When [Zr(C2O4)(OH)2(H2O)3](aq) (pentagonal bipyramidal, singlet, ligand bound by 2 carboxyl O; ligand, in any protonation state: oxalate) is calculated with B3LYP-D4/C-PCM with 12 explicit outer waters, the Zr–O(ligand carboxyl) bond distance (mean) is 2.194 angstrom, the mean Zr–OH bond distance is 2.040 angstrom, the Zr–water bond distance (avg.) is 2.285 angstrom, the number of solute–outer water hydrogen bonds with the solute as donor is 7 and the count of accepted hydrogen bonds from outer-sphere water is 5.